Simulation summary

With r²SCAN+rVV10, we obtain for a (0 1 0)-oriented surface of AcTe$_{3}$ [Cmcm] a vacuum work function of 5.36 eV.
Calculations on a (10$\bar{1}$0)-oriented surface of scandium arsenide [P6$_{3}$/mmc] with r2SCAN yield a vacuum work function of 4.03 eV.
Calculations on a (1 1 0)-oriented surface of GaMg$_{3}$O [Pm$\bar{3}$m] with PBEsol yield a vacuum work function of 3.12 eV.
Calculations on a (1 1 1)-oriented surface of ReW [P4/nmm] with PBEsol yield a vacuum work function of 4.44 eV.
Calculations on the (001) surface of TaW2N [P4/nmm] with r2SCAN yield a vacuum work function of 2.72 eV.
Calculations on a (1 2 1)-oriented surface of Ag$_{5}$Sc$_{6}$ [Immm] with r2SCAN yield a vacuum work function of 3.55 eV.
With r2SCAN, we obtain for a (2 1 3)-oriented surface of W$_{2}$Nb [I4/mmm] a vacuum work function of 4.01 eV.
Calculations on a (10$\bar{1}$0)-oriented surface of IrCo$_{3}$ [P6$_{3}$/mmc] with r2SCAN yield a vacuum work function of 4.74 eV.
With r²SCAN+rVV10, we obtain for the (11-2) surface of HgIn6Te4 [P-1] a vacuum work function of 4.10 eV.
Calculations on the (131) surface of SrAuAl4 [Cmcm] with r2SCAN yield a vacuum work function of 3.58 eV.
Calculations on a (21$\bar{3}$0)-oriented surface of C14 Ni$_{3}$Ta$_{2}$Si with r2SCAN yield a vacuum work function of 4.39 eV.
With PBEsol, we obtain for a (0 0 1)-oriented surface of Rh$_{2}$CaSi$_{2}$ [I4/mmm] a vacuum work function of 2.52 eV.
With r2SCAN, we obtain for the (011) surface of TbReCo [Imma] a vacuum work function of 2.89 eV.
With r2SCAN, we obtain for the (100) surface of Ni3Si2 [Cmcm] (no spin) a vacuum work function of 4.92 eV.
With r2SCAN, we obtain for the (001) surface of Th3As4 [Pnma] a vacuum work function of 5.04 eV.
With r2SCAN, we obtain for a (0 1 0)-oriented surface of VB$_{4}$ [Pnnm] a vacuum work function of 5.39 eV.
With r2SCAN, we obtain for a (1 1 0)-oriented surface of AlReSc$_{2}$ [Fm$\bar{3}$m] a vacuum work function of 3.79 eV.
With r2SCAN, we obtain for the (111) surface of RuCd2Sb [P42/mnm] a vacuum work function of 4.43 eV.
With r2SCAN, we obtain for a (01$\bar{1}$5)-oriented surface of Mo$_{2}$TiC$_{2}$ [R$\bar{3}$m] a vacuum work function of 4.19 eV.
With PBEsol, we obtain for a (1 0 2)-oriented surface of PdBa$_{2}$ [I4$_{1}$/amd] a vacuum work function of 2.45 eV.
With r²SCAN+rVV10, we obtain for a (2 1 1)-oriented surface of GaSr$_{2}$GeO$_{6}$ [Fm$\bar{3}$m] a vacuum work function of 6.24 eV.
Calculations on a (1 2 1)-oriented surface of Hf$_{3}$Ge [P4$_{2}$/n] with r2SCAN yield a vacuum work function of 3.93 eV.
Calculations on a (10$\bar{1}$0)-oriented surface of Ba$_{2}$Ge [P$\bar{6}$2m] with r2SCAN yield a vacuum work function of 1.89 eV.
Calculations on a (1 0 1)-oriented surface of W$_{2}$Ta$_{2}$B [Cmcm] with r2SCAN yield a vacuum work function of 4.75 eV.